DFT results

Formula & Method & Remark & Result \\
\hline
Si(100)/CaWO4(001) interface & r²SCAN+rVV10 & - & ideal work of separation (W_sep) 0.87 J/m^2; shortest interfacial contact distance 1.78 Å; dipole-induced potential shift at the interface 1.63 eV \\
BaMoO4(001)/Sr3Ti2O7(001) interface & r²SCAN+rVV10 & - & ideal work of separation (W_sep) 0.88 J/m^2; shortest interfacial contact distance 2.50 Å; dipole-induced potential shift at the interface 1.28 eV \\
BaO(100) grown on BP(100) & r²SCAN+rVV10 with HSE06 band edges & - & valence band offset (BaO relative to BP) -2.28 eV; conduction band offset (BaO relative to BP) -1.00 eV \\
PtSe2(0001)/Sb2Te2Se(0001) interface & r²SCAN+rVV10 & - & shortest interfacial contact distance 3.48 Å; dipole-induced potential shift at the interface 0.26 eV \\
Pm-3m Ba3SnO(110) on C2/c Lu2SiO5(20-1) & r²SCAN+rVV10 & - & shortest interfacial contact distance 2.06 Å; dipole-induced potential shift at the interface -0.59 eV \\
Sr2Ta2O7(010) grown on Se(10-10) & r²SCAN+rVV10 with HSE06 band edges & - & valence band offset (Sr2Ta2O7 relative to Se) -1.31 eV; conduction band offset (Sr2Ta2O7 relative to Se) 1.47 eV \\
Ni2Si(100) contact on t-HfO2(001) & r²SCAN+rVV10 with HSE06 band edges & this method failed a lab check: a barrier's change between two metals on one substrate & barrier height ΦBn 1.44 eV; barrier height ΦBp 4.86 eV \\
ScGe contact on GaN(000-1) & r2SCAN & - & interface energy E_int 0.27 J/m^2 \\